Simulation summary

O vacancy near the interface of SiO2 on Si(001) under 1.5% biaxial tension, site in the amorphous SiO$_{2}$ film, 2.7 Å off interface 1, CN = 2 (Si) / r2SCAN meta-GGA (remark: one site in one model; one charge is only metastable; not converged with the cell's size; the same calculation in HSE06 missed its lab check) / +2/+1 CTL with respect to the VBM of Si -0.72 eV / +2/0 CTL with respect to the VBM of Si -1.78 eV
an O vacancy near the interface of HfO2/SiO2 on Si(001), 1.6 Å into the amorphous HfO2 from interface 2, the first interface of SiO2 with HfO2, at a site bonded to 3 Hf / HISS (remark: one site in one model; one charge is only metastable; the glass itself may hold the carrier; the defect moves or rebonds away from this site; the same calculation in HSE06 missed its lab check) / +1/0 CTL with respect to the VBM of Si 1.57 eV / 0/-1 CTL with respect to the VBM of Si 2.30 eV
interstitial H near the interface of Si3N4 on Si(001), 0.5 Å into the Si from interface 1, bonded to 1 N at charge +1, bonded to 2 Si at charge -1 / r2SCAN meta-GGA (remark: one site in one model; a metastable level in HSE06; the H stays a proton, with its electrons on the stack's own atoms; the same calculation in HSE06 missed its lab check) / 0/-1 CTL with respect to the VBM of Si 0.48 eV